Simulation summary

| Crystal | Space group | System | Functional | Remark | Result | experimental value |
|---|---|---|---|---|---|---|
| CdSi4P4Cl2 | P63mc | - | r2SCAN+rVV10 | - | calculated smallest valence-to-conduction band separation at the same k-point 2.02 eV | - |
| Sr2(ClO4)4·5H2O | C2 | - | an optimally tuned hybrid (PBE-based) | - | tuned fraction of short-range exact exchange 37.0 %; mean-square spread of the Wannier orbital chosen for optimal tuning 1.43 Å² | - |
| MnSnF6 | Fm-3m | - | DFT-r2SCAN | - | highest magnetic moment on any atom 4.22 μ_B; magnetization 0.00 T; magnetic energy difference ΔE = E_other − EFM (lowest-energy other order) -13 meV per magnetic atom | - |
| CsAuF3 | I4/mmm | - | DFT-r2SCAN | - | density ρ 6.25 g/cm^3; formation energy ΔEcp relative to the most competing phases 40 meV atom⁻¹; cohesive energy 3.26 eV per atom | - |
| Na2La2HgO5 | R-3m | - | DFT-r2SCAN | - | heat of formation -2.40 eV per atom | - |
| CsLiCd2Te3 | Pmm2 | - | DFT-r2SCAN | - | V/N 35.1 Å³ per atom | - |
| RbYTe2 | R-3m | - | DFT-HSE06 | - | calculated smallest valence-to-conduction band separation at the same k-point 3.01 eV; density ρ 4.75 g/cm^3; formation energy ΔEcp relative to the most competing phases -119 meV atom⁻¹ | - |
| Tl2PtI4 | P4/mmm | - | DFT-r2SCAN | - | calculated band gap 1.22 eV | - |
| Li7Pd2As3 | P3m1 | - | DFT-r2SCAN | - | net magnetic moment μ 0.00 μB/atom | - |
| Li2Zr6Ru3Cl6 | R-3 | - | r2SCAN+rVV10 | - | heat of formation -1.21 eV per atom | - |
| Al3CrO6 | R-3 | - | DFT-PBE | - | V/N 9.0 Å³ per atom | - |
| Li3NbO4 (lithium orthoniobate) | Cmcm | - | DFT-r2SCAN | - | net magnetic moment μ 0.00 μB/atom | - |
| La3Rh4Ge4 | Immm | - | DFT-r2SCAN | - | density ρ 8.24 g/cm^3; formation energy ΔEcp relative to the most competing phases -24 meV atom⁻¹; cohesive energy 5.45 eV per atom; density of states at the Fermi energy 0.48 per eV per atom | density 8.32 g/cm³ (U3Ni4Si4 type) |
| Sc2Al | P-62c | - | DFT-r2SCAN | - | highest magnetic moment on any atom 0.30 μ_B; magnetization 0.18 T; magnitude of the spin polarisation of the Fermi-level density of states 22 %; magnetic energy difference ΔE = E_other − EFM (lowest-energy other order) 5 meV per magnetic atom | - |
| Na3Gd2Ir2O8 | P2 | - | DFT-r2SCAN | - | net magnetic moment μ 0.07 μB/atom | - |
| Lu5Cr3O12 | P1 | - | r2SCAN+U | - | V/N 12.3 Å³ per atom | - |
| Rb2O | Fd-3m | - | r2SCAN+rVV10 | - | net magnetic moment μ 0.00 μB/atom | - |
| CsCrTiCl6 | Imma | - | DFT-PBE | - | heat of formation -1.51 eV per atom | - |
| Cs3Mo2Cl9 | P-3m1 | bands: r2scan | DFT-r2SCAN | - | frontier d-band width W 0.80 eV; maximum hopping amplitude t_max of the frontier d bands 0.160 eV; dimensionality of the network of ions linked by large transfer integrals 2; energy spread of the frontier d-orbital levels 0.01 eV | - |
| LuAgHgF6 | P-6 | - | DFT-HSE06 | - | calculated smallest valence-to-conduction band separation at the same k-point 3.31 eV; density ρ 8.55 g/cm^3; formation energy ΔEcp relative to the most competing phases 9 meV atom⁻¹ | - |
| Cr2SnS4 | Imma | - | DFT-r2SCAN | - | V/N 20.0 Å³ per atom | - |
| CaS2O6 | R-3m | - | DFT-HSE06 | - | calculated smallest valence-to-conduction band separation at the same k-point 7.29 eV; density ρ 2.11 g/cm^3; formation energy ΔEcp relative to the most competing phases 44 meV atom⁻¹ | - |
| LaRh2Sn2 | P4/nmm | - | DFT-r2SCAN | - | net magnetic moment μ 0.00 μB/atom | - |
| LiPH3Cl | Pc | - | r2SCAN+rVV10 | - | V/N 15.2 Å³ per atom | - |
| NaTlSe2 | I-42d | - | DFT-PBE | - | net magnetic moment μ 0.00 μB/atom | - |
| ScNbO4 (scandium niobate) | Pc | - | DFT-r2SCAN | - | heat of formation -3.34 eV per atom | - |
| CaPr2S4 | I-42d | - | DFT-HSE06 | 4f moments left out | net magnetic moment μ 0.00 μB/atom | - |
| PH4Cl3 | Cm | no spin | r2SCAN+D4 | - | heat of formation -0.49 eV per atom | - |
| GeSi2Se4S2 | Fdd2 | - | DFT-PBE | - | density ρ 3.01 g/cm^3; formation energy ΔEcp relative to the most competing phases 33 meV atom⁻¹; cohesive energy 3.71 eV per atom | - |
| Na2NiSiO4 | Pc | - | r2SCAN+U | - | highest magnetic moment on any atom 1.66 μ_B; magnetization 0.00 T; magnetic energy difference ΔE = E_other − EFM (lowest-energy other order) -1 meV per magnetic atom | - |
| ZrFe5Pt4 | P4/m | - | DFT-r2SCAN | - | calculated band gap 0.00 eV | - |
| Lu2Po2S | R-3m | - | HSE06+D3 | - | V/N 28.1 Å³ per atom | - |